## gaseous SnH3(NHtBu)⁻, doublet, anion of: (tert-butylamido)trihydridotin
ωB97X-D3(BJ) results
remark: the ion is at best metastable
largest H-Sn-N angle: 168 degrees